First-principles data

amorphous HfO2 with 6.7 OH per nm², surface Hf atom (bonded to 6 O, and to I of the adsorbate; 3.2 Å below the adsorbate-free surface's top heavy atom) beside reacted HI (split into I (on Hf) and H (on O)), coverage 0.84 per nm²; PBEsol ΔSCF on r²SCAN+rVV10 geometries (remark: its lab check passed, but had no case like this; one small patch, and a learned potential made the glass; its calibration, in a metal, may not carry over; other products may be lower; less sure for a transition metal in a compound); core-level Hf 4f7/2 binding energy (from the vacuum level of the adsorbate-free surface, calibrated to one measured line) 20.41 eV
amorphous SiO2 with 4.1 Si-CH3 groups/nm², Hf atom (bonded to 4 F, and to 2 O of the surface) of intact adsorbed HfF4, coverage 0.69 per nm²; HSE06 ΔSCF on r²SCAN+rVV10 geometries (remark: its lab check passed, but had no case like this; one small patch, and a learned potential made the glass; its calibration, in a metal, may not carry over; less sure for a transition metal in a compound); core-level Hf 4f7/2 binding energy (from the vacuum level of the adsorbate-free surface, calibrated to one measured line) 22.42 eV